Simulation summary

| crystal | case | method | remark | result |
|---|---|---|---|---|
| additional rhenium atom in the amorphous W<sub>50</sub>Si<sub>20</sub>N<sub>30</sub> matrix | starting positions at the largest voids, after relaxation, mean over sites | PBEsol on r²SCAN geometries | the same calculation in r2SCAN missed its lab check; a learned potential made the glass; a lower path may be missing; single hops understate the barrier to diffusion | min E<sub>m</sub> (single hop) 1.59 eV |
| AlSb | platinum at an interstitial site | DD-RSH-CAM | - | d<sub>min</sub>(Pt–Al), q = 0 2.52 Å; d<sub>min</sub>(Pt–Al), q = -2 2.43 Å |